Calculated properties

ZrReAl (space group Cmcm, no. 63) by DFT (PBE) => density 9.75 g/cm³, energy above competing phases -18 meV/atom, cohesive energy 6.29 eV/atom, states at Fermi level 0.73 per eV per atom
Cs3Sr2Cl7 (space group I4/mmm) by HSE06 hybrid DFT => formation energy -2.40 eV per atom
C14 YOs$_2$ by DFT (PBE) => magnetic moment 0.00 μB per atom
Li$_2$TiO$_3$ (space group C2/m, no. 12), metal: Li, start: crystal by DFT (PBE) => reduction limit against Li 0.54 V, capacity for Li of the first step of reduction 122 mAh/g, oxidation limit against Li 3.33 V, capacity for Li of the first step of oxidation 293 mAh/g, width of the voltage window against Li 2.79 V
α-GaPO$_4$ (space group P3$_1$21, no. 152) by G₀W₀@r2SCAN => calculated excess of the least direct gap over the band gap by G0W0, before the exciton 0.14 eV
BaMnNH (space group P4/nmm, no. 129) by r2SCAN meta-GGA => volume 15.6 Å³ per atom
Li$_2$ZnO$_2$ (space group Fdd2, no. 43) by r2SCAN meta-GGA => density 3.79 g/cm³, energy above competing phases 40 meV/atom, cohesive energy 3.89 eV/atom
F6K2Th (space group I4/mmm, #139) by PBE0 => calculated least direct gap 8.25 eV, density 2.83 g/cm³, energy above competing phases 136 meV/atom; vs observed: F6K2Th (hexagonal, P-62m): density 4910 kg/m³
Cs$_3$LuCl$_6$ (space group P2$_1$/c, no. 14) by HSE06 hybrid DFT => calculated least direct gap 6.54 eV, density 3.37 g/cm³, energy above competing phases -11 meV/atom
SnF$_4$ (space group I4/mmm, no. 139) by r2SCAN+rVV10 => density 5.11 g/cm³, energy above competing phases -556 meV/atom, cohesive energy 4.08 eV/atom; vs observed: density 4.78 g/cm³ (tetragonal, 298 K), cohesive energy 3.69 eV per atom (heats of formation)
AgMnP$_2$Se$_6$ (space group C2, no. 5) by r2SCAN+rVV10 => magnetic moment 0.40 μB per atom
CrF6Ti (space group Imma, #74) by r2SCAN+U => formation energy -3.34 eV per atom
NiFeCl$_4$ (space group Imma, no. 74) by r2SCAN+rVV10 => largest atomic moment 3.53 μB, magnetisation 0.00 T
RbCuVS$_4$ (space group I$\bar{4}$, no. 82) by r2SCAN meta-GGA => magnetic moment 0.06 μB per atom
CsBH$_4$S$_4$ (space group I$\bar{4}$, no. 82) by r2SCAN meta-GGA => magnetic moment 0.00 μB per atom
Sr3Al2Si3 (space group P-62m) by r2SCAN meta-GGA => magnetic moment 0.00 μB per atom
K2LiVO4 (space group C2/m) by HSE06 hybrid DFT => calculated least direct gap 5.70 eV
Cs$_3$CuI$_2$F$_3$ (space group P$\bar{1}$, no. 2) by r2SCAN meta-GGA => formation energy -2.05 eV per atom
TlAgMn2Te4 (space group Imma) by r2SCAN+rVV10 => formation energy -0.33 eV per atom
Ca2NiWO6 (space group P21/c) by DFT (PBE) => magnetic moment 0.00 μB per atom
Rb$_3$YCl$_6$ (space group P4$_2$/m, no. 84) by r2SCAN+rVV10 => volume 30.1 Å³ per atom
SrBe2F6 (space group I4/mcm) by DFT (PBE) => formation energy -3.44 eV per atom
double perovskite Ca$_2$MgOsO$_6$ by r2SCAN meta-GGA => volume 11.4 Å³ per atom
pyrite-type RuS$_2$ (space group Pa$\bar{3}$, no. 205) by DFT (PBE) => bulk modulus 173 GPa